orthorhombic Na3NbS2Se2 (Fmm2, orthorhombic), Sb on the Se site (Sb(Se)), sublattice concentration 1/8 by DFT (PBEsol) → substitutional energy 2.8 eV
orthorhombic La2Au3GaAl4 (C222, orthorhombic), Lu on the La site (Lu(La)), sublattice concentration 1/6 by hybrid DFT (HSE06) (remark: doubtful: it includes the strain energy of another functional's geometry) → substitutional energy 0.9 eV